Relaxed structures from a DFT study of Be on Si's site at the 90° Shockley partial in Si (Fd-3m)

They can include metastable forms and reference structures, such as a clean host or a free molecule. Learned potentials proposed many of the starting structures, and made any amorphous part.

The defect in the dipole's cell (BeSi575), relaxed in r2SCAN:
576
Lattice="18.8602 -18.9094 0.0129 21.0645 18.9094 -0.0214 0 0 15.3992" pbc="T T T"
Si 19.637 -16.135 0.022
Si 21.828 -15.335 0.021
Si 15.07 -12.988 0.018
Si 21.723 -12.972 0.028
Si 17.291 -12.191 0.023
Si 23.915 -12.155 0.01
Si 10.547 -9.864 0.016
Si 17.265 -9.822 0.028
Si 23.894 -9.811 0.015
Si 19.505 -9.073 0.038
Si 19.514 -6.705 0.019
Si 26.126 -6.699 0.001
Si 8.262 -5.884 0.011
Si 15.077 -5.909 0.015
Si 21.742 -5.913 0.015
Si 28.339 -5.932 0.021
Si 21.855 -3.551 0.01
Si 28.386 -3.587 0.03
Si 15.171 -3.542 0.008
Si 3.683 -2.752 0.021
Si 17.446 -2.775 0.012
Si 24.088 -2.756 0.002
Si 17.743 -0.419 0.018
Si 1.084 0.407 0.03
Si 19.979 0.388 -0.004
Si 20.263 2.742 0.007
Si 34.015 2.71 0.015
Si 7.337 2.792 0.002
Si 13.744 2.89 0.017
Si 29.332 3.432 0.047
Si 22.511 3.54 0.006
Si 15.954 3.598 0.008
Si 36.224 3.556 0.005
Si 29.361 5.83 0.022
Si 16.017 5.936 0.01
Si 22.619 5.901 0.005
Si 31.607 6.644 0
Si 18.227 6.706 0.004
Si 24.863 6.677 0.007
Si 24.894 9.046 0.004
Si 11.642 9.062 -0.01
Si 18.25 9.056 0.006
Si 13.849 9.824 0.024
Si 20.458 9.849 0
Si 27.129 9.829 0.015
Si 20.424 12.208 -0.003
Si 27.105 12.205 0.002
Si 16.023 12.942 -0.011
Si 22.634 12.997 -0.004
Si 22.538 15.359 -0.006
Si 18.106 16.139 -0.01
Si 3.347 -0.391 0.082
Si 7.631 0.429 0.072
Si 13.828 12.158 0.057
Si 30.599 -2.853 0.157
Si 13.351 0.607 0.265
Si 31.138 -0.609 0.662
Si 11.136 0.614 1.256
Si 33.342 -0.603 1.662
Si 11.722 -3.43 1.807
Si 10.577 2.866 1.76
Si 16.324 -16.132 1.944
Si 18.526 -15.322 1.946
Si 25.014 -12.952 1.924
Si 13.893 -12.252 1.941
Si 20.621 -12.137 1.937
Si 13.897 -9.859 1.928
Si 27.18 -9.816 1.908
Si 22.762 -9.059 1.924
Si 29.401 -9.096 1.925
Si 9.431 -9.043 1.944
Si 29.4 -6.776 1.932
Si 16.178 -6.709 1.946
Si 22.831 -6.702 1.94
Si 9.438 -6.638 1.931
Si 25.043 -5.913 1.925
Si 11.691 -5.829 1.872
Si 18.525 -3.573 1.947
Si 25.143 -3.561 1.929
Si 4.835 -3.532 1.95
Si 33.749 -2.894 1.928
Si 20.769 -2.767 1.934
Si 14.061 -2.71 1.911
Si 21.051 -0.409 1.914
Si 27.614 -0.429 1.884
Si 23.32 0.385 1.863
Si 37.712 0.414 1.915
Si 16.969 2.747 1.938
Si 23.623 2.737 1.919
Si 4.069 2.771 1.937
Si 32.731 3.388 1.931
Si 19.194 3.538 1.934
Si 25.916 3.489 1.915
Si 6.226 3.613 1.905
Si 12.712 3.727 1.921
Si 32.72 5.803 1.921
Si 19.299 5.897 1.93
Si 25.989 5.867 1.921
Si 12.733 6.035 1.931
Si 14.95 6.736 1.934
Si 21.523 6.694 1.929
Si 8.336 6.77 1.861
Si 28.267 9.029 1.939
Si 14.954 9.065 1.945
Si 21.557 9.057 1.928
Si 17.155 9.847 1.929
Si 23.782 9.846 1.927
Si 17.119 12.193 1.927
Si 23.758 12.213 1.924
Si 19.313 12.992 1.923
Si 25.981 13.009 1.928
Si 19.212 15.346 1.915
Si 21.4 16.15 1.917
Si 21.082 18.512 1.926
Si 18.421 -12.956 1.953
Si 20.528 -9.763 2.038
Si 16.14 -9.09 1.977
Si 18.433 -5.952 1.972
Si 31.594 -6.011 2.019
Si 27.358 -2.786 1.957
Si 7.06 -2.705 1.957
Si 14.53 -0.381 2.012
Si 4.479 0.422 2.002
Si 16.749 0.389 1.964
Si 30.384 2.646 2.032
Si 28.25 6.629 1.961
Si 31.575 -3.686 2.09
Si 6.791 -0.338 2.107
Si 29.81 0.34 2.322
Si 11.234 -0.345 3.463
Si 34.253 0.341 3.679
Si 9.467 3.684 3.695
Si 26.073 -9.072 3.837
Si 12.777 -9.038 3.847
Si 26.09 -6.743 3.849
Si 12.798 -6.638 3.826
Si 24.074 -2.763 3.848
Si 10.662 -2.652 3.755
Si 24.299 -0.407 3.824
Si 36.567 -0.407 3.785
Si 1.105 0.416 3.848
Si 26.514 0.37 3.775
Si 33.985 2.707 3.829
Si 13.684 2.778 3.828
Si 22.525 3.535 3.845
Si 36.208 3.542 3.837
Si 22.631 5.902 3.848
Si 9.444 6.009 3.764
Si 24.877 6.682 3.844
Si 24.912 9.06 3.846
Si 20.416 12.198 3.848
Si 27.149 12.253 3.848
Si 22.624 12.988 3.847
Si 22.52 15.348 3.842
Si 18.11 16.152 3.838
Si 19.642 -16.129 3.87
Si 21.83 -15.321 3.871
Si 15.069 -13 3.858
Si 21.708 -12.96 3.861
Si 17.273 -12.164 3.861
Si 23.912 -12.183 3.856
Si 10.548 -9.87 3.864
Si 17.376 -9.79 3.861
Si 23.865 -9.836 3.854
Be 19.464 -9.105 3.853
Si 19.539 -6.833 3.86
Si 28.305 -6.041 3.853
Si 15.063 -5.887 3.865
Si 21.71 -5.928 3.854
Si 8.325 -5.805 3.865
Si 28.331 -3.734 3.863
Si 21.855 -3.565 3.852
Si 34.818 -3.607 3.88
Si 15.131 -3.509 3.871
Si 8.312 -3.389 3.855
Si 3.659 -2.762 3.865
Si 17.426 -2.765 3.867
Si 3.334 -0.399 3.871
Si 17.728 -0.408 3.923
Si 13.432 0.42 3.902
Si 19.996 0.384 3.872
Si 20.275 2.741 3.855
Si 26.987 2.698 3.877
Si 7.292 2.895 3.857
Si 15.902 3.547 3.857
Si 29.356 5.822 3.916
Si 15.993 5.902 3.859
Si 31.606 6.634 3.855
Si 18.209 6.684 3.853
Si 11.64 6.772 3.851
Si 18.239 9.038 3.851
Si 11.636 9.093 3.858
Si 13.856 9.816 3.877
Si 20.448 9.838 3.852
Si 27.151 9.859 3.856
Si 13.842 12.14 3.909
Si 16.022 12.958 3.862
Si 30.465 -2.87 4.025
Si 29.323 3.423 3.979
Si 7.703 0.605 4.123
Si 29.909 -0.619 4.53
Si 9.907 0.606 5.123
Si 27.695 -0.616 5.521
Si 10.443 2.851 5.627
Si 20.514 -9.774 5.683
Si 16.157 -9.074 5.747
Si 18.444 -5.947 5.746
Si 11.712 -3.44 5.739
Si 33.415 -0.428 5.713
Si 37.699 0.405 5.706
Si 8.35 6.75 5.713
Si 21.103 18.52 5.743
Si 16.299 -16.142 5.786
Si 18.508 -15.335 5.791
Si 18.41 -12.967 5.775
Si 25.012 -12.938 5.792
Si 13.936 -12.203 5.781
Si 20.61 -12.147 5.785
Si 13.918 -9.827 5.774
Si 27.187 -9.826 5.756
Si 22.749 -9.076 5.782
Si 29.396 -9.066 5.792
Si 9.429 -9.049 5.79
Si 16.192 -6.702 5.776
Si 22.813 -6.724 5.773
Si 29.396 -6.743 5.801
Si 9.436 -6.648 5.787
Si 31.602 -6.001 5.843
Si 25.02 -5.948 5.774
Si 11.685 -5.837 5.763
Si 18.539 -3.574 5.777
Si 25.09 -3.612 5.777
Si 4.82 -3.549 5.781
Si 27.298 -2.898 5.768
Si 20.782 -2.767 5.775
Si 33.704 -2.792 5.784
Si 7.03 -2.707 5.771
Si 14.022 -2.705 5.817
Si 21.068 -0.411 5.79
Si 4.319 0.415 5.822
Si 16.591 0.395 5.845
Si 23.304 0.398 5.771
Si 16.956 2.741 5.784
Si 23.603 2.75 5.781
Si 4.072 2.783 5.781
Si 19.19 3.531 5.776
Si 25.875 3.526 5.781
Si 32.856 3.51 5.787
Si 6.234 3.635 5.8
Si 12.657 3.582 5.754
Si 12.701 5.927 5.761
Si 19.297 5.894 5.776
Si 25.974 5.893 5.78
Si 32.783 5.883 5.776
Si 14.915 6.692 5.783
Si 21.524 6.685 5.773
Si 28.228 6.664 5.81
Si 14.938 9.034 5.798
Si 21.557 9.049 5.774
Si 28.258 9.05 5.788
Si 17.146 9.816 5.776
Si 23.783 9.834 5.773
Si 17.123 12.16 5.773
Si 23.753 12.201 5.769
Si 19.309 12.99 5.771
Si 25.975 12.994 5.771
Si 19.216 15.351 5.766
Si 21.407 16.153 5.767
Si 31.579 -3.678 5.897
Si 6.526 -0.372 5.883
Si 14.267 -0.343 5.947
Si 30.634 2.679 5.889
Si 31.23 0.371 6.175
Si 9.814 -0.376 7.309
Si 26.777 0.33 7.537
Si 10.411 -2.684 7.596
Si 24.455 -0.413 7.64
Si 34.517 0.375 7.602
Si 9.463 3.676 7.587
Si 9.437 5.999 7.64
Si 19.636 -16.136 7.715
Si 21.826 -15.334 7.718
Si 15.071 -12.988 7.712
Si 21.722 -12.971 7.698
Si 17.291 -12.191 7.71
Si 23.914 -12.155 7.71
Si 10.546 -9.864 7.719
Si 17.264 -9.822 7.699
Si 23.891 -9.811 7.698
Si 12.781 -9.057 7.696
Si 19.504 -9.071 7.683
Si 26.101 -9.039 7.684
Si 12.818 -6.672 7.674
Si 19.513 -6.703 7.706
Si 26.126 -6.699 7.698
Si 8.262 -5.884 7.71
Si 15.077 -5.908 7.697
Si 21.741 -5.912 7.699
Si 28.339 -5.932 7.721
Si 21.854 -3.55 7.708
Si 28.385 -3.587 7.729
Si 34.809 -3.63 7.684
Si 8.187 -3.511 7.699
Si 15.171 -3.541 7.703
Si 3.683 -2.753 7.72
Si 17.447 -2.773 7.699
Si 24.087 -2.756 7.699
Si 17.743 -0.418 7.711
Si 36.727 -0.404 7.662
Si 1.083 0.407 7.73
Si 19.979 0.388 7.694
Si 20.263 2.742 7.705
Si 27.025 2.692 7.667
Si 34.015 2.71 7.714
Si 7.337 2.792 7.7
Si 13.744 2.89 7.715
Si 29.332 3.432 7.746
Si 22.511 3.54 7.705
Si 15.954 3.598 7.705
Si 36.224 3.556 7.704
Si 29.361 5.829 7.722
Si 16.017 5.936 7.708
Si 22.619 5.901 7.704
Si 31.607 6.644 7.699
Si 11.644 6.739 7.681
Si 18.227 6.706 7.702
Si 24.863 6.677 7.707
Si 24.894 9.046 7.704
Si 11.642 9.062 7.688
Si 18.25 9.056 7.704
Si 13.849 9.824 7.723
Si 20.458 9.849 7.698
Si 27.129 9.828 7.715
Si 20.424 12.207 7.696
Si 27.105 12.205 7.702
Si 16.022 12.942 7.688
Si 22.634 12.997 7.695
Si 22.538 15.359 7.693
Si 18.106 16.139 7.689
Si 3.348 -0.392 7.78
Si 7.631 0.429 7.772
Si 13.828 12.158 7.757
Si 30.598 -2.854 7.857
Si 13.351 0.607 7.963
Si 31.137 -0.609 8.361
Si 11.136 0.614 8.955
Si 33.342 -0.604 9.362
Si 11.722 -3.429 9.506
Si 10.578 2.865 9.459
Si 16.322 -16.139 9.642
Si 18.524 -15.336 9.644
Si 18.418 -12.977 9.635
Si 25.018 -12.955 9.619
Si 13.896 -12.252 9.637
Si 20.627 -12.19 9.633
Si 13.893 -9.86 9.628
Si 20.587 -9.831 9.628
Si 27.186 -9.818 9.604
Si 16.135 -9.067 9.632
Si 29.405 -9.096 9.625
Si 9.429 -9.042 9.644
Si 22.8 -9.044 9.629
Si 29.401 -6.776 9.631
Si 16.167 -6.69 9.64
Si 22.831 -6.692 9.629
Si 9.437 -6.638 9.631
Si 18.415 -5.916 9.632
Si 25.047 -5.912 9.623
Si 11.691 -5.828 9.568
Si 25.141 -3.559 9.627
Si 4.835 -3.532 9.649
Si 18.52 -3.55 9.641
Si 33.749 -2.894 9.628
Si 20.771 -2.758 9.628
Si 14.061 -2.708 9.607
Si 21.049 -0.405 9.614
Si 27.613 -0.429 9.583
Si 23.32 0.387 9.562
Si 37.71 0.409 9.615
Si 16.969 2.748 9.635
Si 23.623 2.738 9.619
Si 4.071 2.767 9.632
Si 32.732 3.388 9.631
Si 19.194 3.539 9.632
Si 25.915 3.489 9.615
Si 6.226 3.611 9.605
Si 12.713 3.726 9.62
Si 32.72 5.804 9.621
Si 19.299 5.898 9.628
Si 25.989 5.867 9.622
Si 12.734 6.034 9.63
Si 14.95 6.734 9.633
Si 21.522 6.695 9.628
Si 8.339 6.769 9.561
Si 28.266 9.029 9.639
Si 14.956 9.064 9.644
Si 21.557 9.057 9.627
Si 17.155 9.846 9.628
Si 23.781 9.846 9.626
Si 17.119 12.192 9.627
Si 23.757 12.213 9.624
Si 19.312 12.991 9.622
Si 25.981 13.01 9.627
Si 19.212 15.344 9.615
Si 21.399 16.148 9.616
Si 21.082 18.509 9.625
Si 31.594 -6.011 9.72
Si 27.358 -2.786 9.656
Si 7.06 -2.706 9.657
Si 14.531 -0.379 9.71
Si 4.48 0.419 9.7
Si 16.75 0.39 9.66
Si 30.384 2.647 9.731
Si 28.25 6.629 9.66
Si 31.576 -3.686 9.789
Si 6.792 -0.339 9.806
Si 29.81 0.34 10.022
Si 11.235 -0.345 11.163
Si 34.253 0.34 11.378
Si 9.469 3.683 11.394
Si 26.087 -9.07 11.537
Si 12.777 -9.034 11.547
Si 26.091 -6.742 11.549
Si 12.794 -6.634 11.525
Si 24.075 -2.761 11.547
Si 10.663 -2.652 11.454
Si 24.296 -0.407 11.523
Si 36.566 -0.412 11.485
Si 1.104 0.411 11.547
Si 26.513 0.369 11.475
Si 33.985 2.707 11.529
Si 13.685 2.778 11.528
Si 22.525 3.538 11.544
Si 36.209 3.537 11.536
Si 22.63 5.903 11.548
Si 9.448 6.008 11.463
Si 24.876 6.683 11.544
Si 24.91 9.06 11.546
Si 20.415 12.197 11.548
Si 27.148 12.253 11.547
Si 22.623 12.988 11.547
Si 22.52 15.347 11.541
Si 18.109 16.149 11.538
Si 19.644 -16.138 11.569
Si 21.832 -15.336 11.57
Si 15.062 -13.005 11.558
Si 21.727 -12.984 11.562
Si 17.287 -12.209 11.561
Si 23.922 -12.191 11.555
Si 10.547 -9.87 11.564
Si 17.258 -9.843 11.56
Si 23.886 -9.846 11.554
Si 19.487 -9.063 11.557
Si 19.518 -6.702 11.557
Si 28.307 -6.041 11.552
Si 15.057 -5.877 11.564
Si 21.743 -5.91 11.555
Si 8.325 -5.804 11.565
Si 28.331 -3.733 11.563
Si 21.85 -3.553 11.552
Si 34.818 -3.609 11.579
Si 15.13 -3.5 11.571
Si 8.313 -3.389 11.554
Si 3.658 -2.762 11.565
Si 17.423 -2.751 11.567
Si 3.335 -0.4 11.57
Si 17.726 -0.4 11.623
Si 13.433 0.42 11.602
Si 19.997 0.39 11.572
Si 20.275 2.744 11.555
Si 26.986 2.697 11.576
Si 7.294 2.894 11.556
Si 15.903 3.545 11.556
Si 29.355 5.822 11.616
Si 15.994 5.9 11.559
Si 31.607 6.635 11.555
Si 18.209 6.683 11.552
Si 11.642 6.771 11.55
Si 18.239 9.037 11.55
Si 11.64 9.092 11.557
Si 13.859 9.814 11.576
Si 20.447 9.838 11.552
Si 27.149 9.86 11.555
Si 13.842 12.138 11.609
Si 16.021 12.956 11.562
Si 30.465 -2.87 11.724
Si 29.323 3.422 11.679
Si 7.704 0.603 11.823
Si 29.909 -0.619 12.23
Si 9.907 0.605 12.824
Si 27.694 -0.616 13.221
Si 10.444 2.85 13.327
Si 11.712 -3.439 13.44
Si 33.415 -0.428 13.413
Si 37.697 0.401 13.404
Si 8.354 6.749 13.412
Si 21.103 18.517 13.443
Si 16.298 -16.148 13.487
Si 18.507 -15.348 13.493
Si 18.408 -12.986 13.494
Si 25.018 -12.94 13.497
Si 13.939 -12.205 13.485
Si 20.619 -12.201 13.49
Si 13.915 -9.828 13.473
Si 20.576 -9.842 13.491
Si 27.195 -9.827 13.458
Si 16.153 -9.054 13.49
Si 22.789 -9.063 13.48
Si 29.401 -9.066 13.491
Si 9.428 -9.048 13.489
Si 16.181 -6.685 13.481
Si 22.813 -6.715 13.484
Si 29.397 -6.743 13.501
Si 9.436 -6.647 13.486
Si 31.603 -6.001 13.542
Si 18.427 -5.915 13.486
Si 25.024 -5.946 13.475
Si 11.684 -5.836 13.465
Si 18.534 -3.554 13.481
Si 25.089 -3.61 13.478
Si 4.82 -3.549 13.481
Si 27.298 -2.898 13.468
Si 20.783 -2.758 13.48
Si 33.705 -2.792 13.483
Si 7.031 -2.708 13.471
Si 14.022 -2.703 13.52
Si 21.067 -0.407 13.49
Si 4.32 0.413 13.523
Si 16.591 0.395 13.548
Si 23.304 0.4 13.471
Si 16.957 2.741 13.486
Si 4.076 2.779 13.485
Si 23.602 2.751 13.48
Si 19.19 3.532 13.476
Si 25.875 3.526 13.48
Si 32.858 3.51 13.486
Si 6.236 3.633 13.499
Si 12.658 3.581 13.454
Si 12.702 5.926 13.462
Si 19.297 5.895 13.477
Si 25.973 5.893 13.479
Si 32.783 5.884 13.475
Si 14.916 6.691 13.484
Si 21.524 6.686 13.473
Si 28.228 6.665 13.51
Si 14.938 9.033 13.499
Si 21.557 9.049 13.474
Si 28.257 9.05 13.487
Si 17.146 9.815 13.476
Si 23.782 9.834 13.473
Si 17.123 12.159 13.472
Si 23.753 12.201 13.469
Si 19.308 12.989 13.471
Si 25.974 12.995 13.471
Si 19.216 15.35 13.466
Si 21.406 16.152 13.467
Si 31.58 -3.678 13.597
Si 6.527 -0.373 13.583
Si 14.268 -0.341 13.648
Si 30.635 2.68 13.588
Si 31.23 0.372 13.875
Si 9.814 -0.375 15.01
Si 26.777 0.33 15.237
Si 10.411 -2.683 15.297
Si 24.455 -0.414 15.338
Si 34.518 0.375 15.301
Si 9.464 3.676 15.286
Si 9.437 5.999 15.341
Si 12.782 -9.057 15.4
Si 26.103 -9.039 15.38
Si 12.818 -6.672 15.376
Si 34.809 -3.63 15.384
Si 8.187 -3.51 15.399
Si 36.727 -0.403 15.363
Si 27.026 2.692 15.366
Si 11.644 6.74 15.381
